Si–O bond cleavage by aqueous OH⁻ at Si(OH)$_2$-O in the Si(OH)$_2$O(SiH$_2$O) ring (a cluster model of strained SiO$_2$) (3 extra explicit H2O, [etchant] = 1 M, associative pathway) was studied in r²SCAN-D4/SMD//B3LYP-D4 (remark: this method missed its lab check), where its relative Gibbs energy of the pre-reactive complex (25 °C, separated reactants as zero) equals -35.5 kJ/mol, its free energy of intermediate 1 (adduct) at 25 °C with respect to the separated reactants equals 1.1 kJ/mol, its ΔG of TS2 vs. separated reactants (H transfer, 25 °C) equals -0.4 kJ/mol, its G$_{rel}$ of intermediate 2 (adduct, 25 °C, reference: reactants at infinite separation) equals -0.8 kJ/mol, its relative free energy ΔG of the adduct INT3 at 25 °C with the separated reactants as reference equals -53.8 kJ/mol and its ΔG$_{TS4}$ relative to the sum of the isolated reactants (Si-O scission, T = 25 °C) equals -51.9 kJ/mol.
Randomly placed Al atoms on Rh sites in RhAl (Pm-3m) (11.8 per 100 lattice sites, or 24% of the Rh sites) was studied in LDA on PBEsol geometries (remark: a cell changed shape, which a film might not allow), where its density of states at the Fermi level equals 0.37 states/(eV atom).
wurtzite AlN with 16.7% In on the cation sublattice ((0001) film, -2% biaxial strain, Al$_{40}$In$_8$N$_{48}$ SQS cell, homogeneous polarization switching via the h-BN-like structure) was studied in r²SCAN+rVV10 (remark: this method missed its lab check; real films switch at far lower fields), where its E$_c$,int from the path's maximum slope, forward direction equals 52.6 MV/cm and its backward-switching intrinsic E$_c$, from the steepest gradient of the energy–polarization path equals 52.5 MV/cm.
La$_5$RuPb$_3$ (P6$_3$/mcm, hexagonal) (relaxed using the r2SCAN functional) was studied in r²SCAN with spin–orbit coupling + Boltzmann transport with a constant mean free path (remark: the same calculation in r2SCAN missed its lab check; the mean Hall coefficient's sign depends on the scattering that is assumed; so anisotropic that a polycrystal's value can lie far from the mean), where its apparent carrier concentration from the magnitude of the mean Hall coefficient at 295 K equals 1.10 ×10²² cm⁻³ and its Hall mobility per nanometre of carrier mean free path (T = 295 K) equals 1.19 cm2/V·s.
Within rev-vdW-DF2, decomposition of adsorbed CH$_2$CHC to adsorbed CH$_2$ and adsorbed CHC on Co/Si-terminated CoSi(100) (remark: not checked against measurements) is found to have a ΔE$_{rxn}$ (species adsorbed separately) of 0.90 eV.
gaseous GaH3(OMe2) (name: (dimethyl ether)trihydridogallium) was studied in ωB97M-V//ωB97X-D3(BJ) (remark: not checked against measurements; the ion is at best metastable), where its E(neutral) − E(anion) at the optimised anion geometry (weakly bound fragments) equals 1.04 eV.
a free-standing α-Ga$_2$O$_3$(11-20) thin film (corundum, R-3c, 4 cation layers) (indices based on a 5.0 × 5.0 × 13.4 Å unit cell, bare surfaces) was studied in r²SCAN+rVV10 (remark: not checked against measurements; it may have no barrier to the lower form; only metastable), where its avg. O bond length (O CN = 2, higher-E$_{vac}$ side) equals 1.81 Å, its mean atoms-in-molecules (AIM) charge per O atom bonded to 2 cations at the face whose vacuum level lies higher equals -1.23 e, its avg. O bond length (O CN = 3, higher-E$_{vac}$ side) equals 1.94 Å, its mean atoms-in-molecules (AIM) charge per O atom bonded to 3 cations at the face whose vacuum level lies higher equals -1.25 e, its avg. O bond length (O CN = 4, higher-E$_{vac}$ side) equals 2.06 Å and its mean atoms-in-molecules (AIM) charge per O atom bonded to 4 cations at the face whose vacuum level lies higher equals -1.30 e.
Pt in place of one Ni atom 4.3 Å below the Al-terminated NiAl(100) surface was studied in RPBE on rescaled rev-vdW-DF2 geometries (remark: the same calculation in rev-vdW-DF2 missed its lab check on pure metals; the clean slab may be magnetic), where its E$_f$(Pt_Ni) vs. solid Pt and FM bulk Ni equals -0.55 eV.
Within rev-vdW-DF2, the band of the wag of NH2 bonded to Al (mixed with the torsion of NH2 bonded to Al; motion of the slab's own bonds; the 3rd highest in wavenumber of 3 such; 6 modes per cell) on AlN(0001), with NH2 on three in four of the top Al atoms and NH3 on the rest (1.0 nm² cell) (remark: not checked against measurements; the slab has an unscreened polarization field) is found to have an out-of-plane IR intensity per cell of 2.1 km/mol.
the TiCl$_4$ adsorption complex on clean Pd(111) (undissociated, 0.95 molecules/nm²) was studied in vdW-DF2, where its shortest Ti(adsorbate)-Pd(surface) bond length equals 2.42 Å.
Within r²SCAN on HSE06 geometries, N on O's site in monoclinic ZrO2 (P21/c) (charge 0, spin 1/2, on the O site with 3 Zr at a mean 2.09 Å, about C1 symmetry, nucleus: Zr with 6 O at 2.05 to 2.27 Å and 1 N at 2.12 Å, 2.12 Å from the atom with the most spin) (remark: this charge is never the stable one) is found to have a quadrupole interaction constant eQV_zz/h for zirconium-91 of 24.4 MHz and a Voronoi atomic spin population ρ of -0.006 electrons.
Within r²SCAN on HSE06 geometries, the O$_\text{i}$–C$_\text{Si}$ complex in alpha-quartz SiO$_2$ (P3$_2$21, trigonal) (charge state +1, total spin 1/2, approximate point group C1) is found to have a sum of C atomic spin populations of 0.00 electrons, a sum of O atomic spin populations of 1.00 electrons and a sum of Si atomic spin populations of 0.00 electrons.
Ta(NH$_2$)F$_3$(ads) on nitrogen-terminated ε-TaN(10-11) was studied in r²SCAN+rVV10//rev-vdW-DF2 (remark: the same calculation in rev-vdW-DF2 missed its lab check), where its E$_f$ (vs. Ta(s), HF(g), NH$_3$(g), H$_2$(g)) equals -7.84 eV.
Pbcn-phase Hf$_{0.5}$Zr$_{0.5}$O$_2$ with Ce substituting 6.25% of the cations (coherent with the (001) plane of the polar phase at -3% biaxial strain, in its own most stable orientation, one SQS supercell (Hf$_{15}$Zr$_{15}$Ce$_2$O$_{64}$)) was studied in r²SCAN (remark: not checked against measurements), where its pseudocubic short-axis length equals 4.926 Å, its intermediate pseudocubic lattice parameter equals 5.127 Å and its max(a$_{pc}$, b$_{pc}$, c$_{pc}$) equals 5.821 Å.
Within binary-encounter-Bethe (BEB) theory on Hartree-Fock orbitals with an ωB97M-V threshold, gaseous InH2(NMe2) (name: (dimethylamido)dihydridoindium) (remark: not checked against measurements) is found to have a total electron ionization cross section at 50 eV of 12.1 Å², a total electron ionization cross section at 70 eV of 12.9 Å², a total electron ionization cross section at 100 eV of 12.6 Å², a total electron ionization cross section at 200 eV of 10.1 Å², a total electron ionization cross section at 500 eV of 6.08 Å² and a total electron ionization cross section at 1000 eV of 3.74 Å².
a dangling bond on an N atom bonded to two Si and one Ga, near Si$_3$N$_4$/polar-Al$_{0.25}$Ga$_{0.75}$N interfaces (1.1 Å into the amorphous Si3N4 from interface 1, the metal face, (0001), of Al0.25Ga0.75N against Si3N4, total charge 0, reaction: N-H + H′2 → N-H′ + HH′) was studied in HSE (remark: one path at one site in one model; an end point may not be fully relaxed; not checked against measurements), where its ΔE of the final state (reference: passivated site alone at q = 0 and free H$_2$) equals 1.76 eV.